Computed values

Crystal; Space group; System; Functional; Mean transverse strain [%]
Sr2MgH6; P-3m1; +1% uniaxial strain along [11-20]; HSE06; -0.165
RhCo4Ga5; P4/mmm, No. 123; uniaxial [001] strain of +0.5%; PBEsol; -0.198